formula  case  functional  remark  result
bare W(110)  reaction MoCp2H2 → MoH(C5H5)2* + H* (MoCp2H2 = bis(cyclopentadienyl)dihydridomolybdenum) at a full inhibitor layer of butanethiol (bound by BuSH → C4H9S* + ½ H2; 6.1 per nm²), less one molecule per cell,, 1.48 nm² cell  optB88-vdW//r2SCAN+rVV10  not checked against measurements; other bonds change too; the inhibitors move aside, over an unknown barrier; the reference layer relaxed to a lower form  adsorbed-product state energy with respect to the isolated reactants 0.34 eV
amorphous SiO<sub>2</sub> with 4.1×10¹⁴ OH/cm²  bis(1-dimethylamino-2-propoxo)copper adsorbed, 1.45 nm² cell  ωB97M-V//r2SCAN+rVV10  not checked against measurements; one patch of a glass that a learned potential made; the slab has a lower form  energy of molecular adsorption, with negative values meaning bound -2.01 eV
pristine amorphous HfO<sub>2</sub>  (cyclopentadienyl)tris(dimethylamido)hafnium adsorbed, 1.19 nm² cell, gas at 10 Pa  transition-state theory on r2SCAN+rVV10  crowded by its periodic images; one patch of a glass that a learned potential made  log10(equilibrium coverage) of the molecularly adsorbed species at 250 °C, as a fraction of sites and with reactions neglected 0.0
clean (100) surface of TiN  Mo(CO)6 adsorbed on a full inhibitor layer of 1-hexyne (bound by BuCCH → C6H9* + ½ H2; 5.6 per nm²), 1.78 nm² cell, gas at 10 Pa  transition-state theory on rev-vdW-DF2//r2SCAN+rVV10  not checked against measurements; its electronic state is in doubt; with estimated vibrations  log10(equilibrium coverage) of the molecularly adsorbed species at 250 °C, as a fraction of sites and with reactions neglected -10.7
clean Cu(111) surface  reaction C8H20NSi* + H2O → SiMe2(nBu)(NMe2) + OH* at a full inhibitor layer of butyl(dimethylamino)dimethylsilane (bound by SiMe2(nBu)(NMe2) → SiC8H20N* + ½ H2; 1.3 per nm²), 1.48 nm² cell, gas at 10 Pa  transition-state theory on rev-vdW-DF2//r2SCAN+rVV10  r2SCAN+rVV10 missed its lab check on layers' densities and losses  log10 of the net rate per site in s⁻¹ at 150 °C, ignoring competing reactions -8.3; log10 of the net rate per site in s⁻¹ at 250 °C, ignoring competing reactions -6.5; log10 of the net rate per site in s⁻¹ at 350 °C, ignoring competing reactions -5.3; log10 of the net rate per site in s⁻¹ at 450 °C, ignoring competing reactions -4.3
Ru(0001), with a full layer of H in fcc hollows  reaction MoF6 → MoF5* + F*, 1.01 nm² cell  rev-vdW-DF2//r2SCAN+rVV10  r2SCAN+rVV10 missed its lab check on barriers; a structure isn't fully relaxed; the saddle may be that of another motion  activation energy E<sub>a</sub> referenced to the adsorbed state 1.69 eV
wz-CoO(0001) with 5.7 bridging OH nm⁻², as a model of the native oxide on cobalt  reaction O-H* + Ru(cymene)(chd) → O-Ru(cymene)(chd·H)* (Ru(cymene)(chd) = (1,3-cyclohexadiene)(p-cymene)ruthenium), 1.40 nm² cell  rev-vdW-DF2//r2SCAN+rVV10  r2SCAN+rVV10 missed its lab check on barriers; a lower path may exist; this method nearly closes the oxide's gap  activation energy E<sub>a</sub> referenced to the adsorbed state 0.97 eV; ΔE<sub>TS</sub> (vs. separated reactants) 0.02 eV